Crystal; Space group; Theory; Result
cubic GaCu6Sc12; Im-3; r²SCAN; "field gradient Vzz (Sc) -1.65 ×10²¹ V/m²; field gradient's asymmetry (Sc) 0.26; quadrupole coupling size (Sc) 8.77 MHz; highest NQR line (Sc) 1.87 MHz; field gradient Vzz (Cu) 7.67 ×10²¹ V/m²; field gradient's asymmetry (Cu) 0.97"
FeCoRh4; P4/mmm; r²SCAN; "field gradient Vzz (Fe) -2.28 ×10²¹ V/m²; field gradient's asymmetry (Fe) 0.00; field gradient Vzz (Co) 2.50 ×10²¹ V/m²; field gradient's asymmetry (Co) 0.29; quadrupole coupling size (Co) 25.4 MHz; highest NQR line (Co) 5.39 MHz"
cubic Pt2Sr; Fd-3m; r²SCAN; field gradient Vzz (Sr) 0.00 ×10²¹ V/m²
hexagonal In3PdRu2Sc3; P-62m; r²SCAN; "field gradient Vzz (In) 9.99 ×10²¹ V/m²; field gradient's asymmetry (In) 0.23; quadrupole coupling size (In) 186 MHz; highest NQR line (In) 30.9 MHz"
orthorhombic Hg2RbSe2I; Cmcm; r²SCAN+rVV10; "field gradient Vzz (Rb) -2.02 ×10²¹ V/m²; field gradient's asymmetry (Rb) 0.55; quadrupole coupling size (Rb) 6.52 MHz; highest NQR line (Rb) 3.42 MHz; field gradient Vzz (Se) -39.3 ×10²¹ V/m²; field gradient's asymmetry (Se) 0.14"
rhombohedral GaPdSrBa; R3m; r²SCAN+rVV10; "field gradient Vzz (Ba) -4.20 ×10²¹ V/m²; field gradient's asymmetry (Ba) 0.00; quadrupole coupling size (Ba) 23.9 MHz; highest NQR line (Ba) 12.0 MHz; field gradient Vzz (Sr) 1.02 ×10²¹ V/m²; field gradient's asymmetry (Sr) 0.00"
orthorhombic RuCoP; Pnma; r²SCAN; "field gradient Vzz (Co) -0.80 ×10²¹ V/m²; field gradient's asymmetry (Co) 0.07; quadrupole coupling size (Co) 8.14 MHz; highest NQR line (Co) 1.74 MHz; field gradient Vzz (Ru) -4.41 ×10²¹ V/m²; field gradient's asymmetry (Ru) 0.79"
K2TlPbCl6; P21/c; r²SCAN+rVV10; "field gradient Vzz (K) -0.94 ×10²¹ V/m²; field gradient's asymmetry (K) 0.76; quadrupole coupling size (K) 1.37 MHz; highest NQR line (K) 0.746 MHz; field gradient Vzz (Tl) 2.40 ×10²¹ V/m²; field gradient's asymmetry (Tl) 0.61"
orthorhombic Rh3V2; Immm; r²SCAN; "field gradient Vzz (V) 1.04 ×10²¹ V/m²; field gradient's asymmetry (V) 0.38; quadrupole coupling size (V) 1.30 MHz; highest NQR line (V) 0.275 MHz"
monoclinic NpSrRa2O6; P2_1/c; r²SCAN+U; "field gradient Vzz (Ra) -13.8 ×10²¹ V/m²; field gradient's asymmetry (Ra) 0.21; field gradient Vzz (Sr) -1.50 ×10²¹ V/m²; field gradient's asymmetry (Sr) 0.75; quadrupole coupling size (Sr) 11.0 MHz; highest NQR line (Sr) 1.75 MHz"
trigonal AlAgCaF6; P-31c; r²SCAN; "field gradient Vzz (Al) -0.147 ×10²¹ V/m²; field gradient's asymmetry (Al) 0.00; quadrupole coupling size (Al) 0.520 MHz; highest NQR line (Al) 0.156 MHz; field gradient Vzz (F) 6.26 ×10²¹ V/m²; field gradient's asymmetry (F) 0.87"
rhombohedral BaPF6Cl; R3m; r²SCAN; "field gradient Vzz (Cl) -4.99 ×10²¹ V/m²; field gradient's asymmetry (Cl) 0.00; quadrupole coupling size (Cl) 9.86 MHz; highest NQR line (Cl) 4.93 MHz"
cubic Al2CoTa3N; Fd-3m; r²SCAN; "field gradient Vzz (N) -0.32 ×10²¹ V/m²; field gradient's asymmetry (N) 0.21; quadrupole coupling size (N) 0.156 MHz; highest NQR line (N) 0.125 MHz"
tetragonal Ga4In3AgBa2; P-4m2; r²SCAN; "field gradient Vzz (Ba) -3.10 ×10²¹ V/m²; field gradient's asymmetry (Ba) 0.85; quadrupole coupling size (Ba) 17.7 MHz; highest NQR line (Ba) 9.87 MHz; field gradient Vzz (Ag) -2.62 ×10²¹ V/m²; field gradient's asymmetry (Ag) 0.00"
triclinic ordered TaTe1.5S0.5; P-1; r²SCAN+rVV10; "field gradient Vzz (S) -1.20 ×10²¹ V/m²; field gradient's asymmetry (S) 0.62; quadrupole coupling size (S) 2.01 MHz; highest NQR line (S) 1.07 MHz"
orthorhombic Zn10Rh2Y; Fmmm; r²SCAN; "field gradient Vzz (Y) -6.47 ×10²¹ V/m²; field gradient's asymmetry (Y) 0.01; field gradient Vzz (Rh) -8.43 ×10²¹ V/m²; field gradient's asymmetry (Rh) 0.21"
tetragonal CuMgSrSi2; I-4m2; r²SCAN; "field gradient Vzz (Sr) 2.47 ×10²¹ V/m²; field gradient's asymmetry (Sr) 0.00; quadrupole coupling size (Sr) 18.2 MHz; highest NQR line (Sr) 3.04 MHz; field gradient Vzz (Mg) -0.83 ×10²¹ V/m²; field gradient's asymmetry (Mg) 0.00"
tetragonal NiCs3H5; P4/mbm; r²SCAN; "field gradient Vzz (Ni) 0.67 ×10²¹ V/m²; field gradient's asymmetry (Ni) 0.28; quadrupole coupling size (Ni) 2.63 MHz; highest NQR line (Ni) 1.33 MHz"
monoclinic WRb2Cl4F2; C2/m; r²SCAN+U+rVV10; "field gradient Vzz (Cl) 12.7 ×10²¹ V/m²; field gradient's asymmetry (Cl) 0.09; quadrupole coupling size (Cl) 25.0 MHz; highest NQR line (Cl) 12.5 MHz; field gradient Vzz (F) 7.53 ×10²¹ V/m²; field gradient's asymmetry (F) 0.75"
cubic Al3Co2Si; Fd-3m; r²SCAN; "field gradient Vzz (Co) 1.27 ×10²¹ V/m²; field gradient's asymmetry (Co) 0.00; quadrupole coupling size (Co) 12.9 MHz; highest NQR line (Co) 2.77 MHz; field gradient Vzz (Al) -2.60 ×10²¹ V/m²; field gradient's asymmetry (Al) 0.33"
CuTa2Te4; Pm; r²SCAN; "field gradient Vzz (Cu) -1.42 ×10²¹ V/m²; field gradient's asymmetry (Cu) 0.24; quadrupole coupling size (Cu) 7.57 MHz; highest NQR line (Cu) 3.82 MHz"
monoclinic Th(C2O4)2·4H2O; C2/c; r²SCAN+rVV10; "field gradient Vzz (Th) -9.00 ×10²¹ V/m²; field gradient's asymmetry (Th) 0.57; quadrupole coupling size (Th) 677 MHz; highest NQR line (Th) 192 MHz"
monoclinic CuPSe4; C2/c; r²SCAN+rVV10; "field gradient Vzz (Cu) -5.78 ×10²¹ V/m²; field gradient's asymmetry (Cu) 0.21; quadrupole coupling size (Cu) 30.8 MHz; highest NQR line (Cu) 15.5 MHz; field gradient Vzz (P) -0.21 ×10²¹ V/m²; field gradient's asymmetry (P) 0.38"
Cu2Au2Sb; P4/mbm; r²SCAN; "field gradient Vzz (Cu) 2.40 ×10²¹ V/m²; field gradient's asymmetry (Cu) 0.34; quadrupole coupling size (Cu) 12.8 MHz; highest NQR line (Cu) 6.50 MHz; field gradient Vzz (Sb) 12.2 ×10²¹ V/m²; field gradient's asymmetry (Sb) 0.00"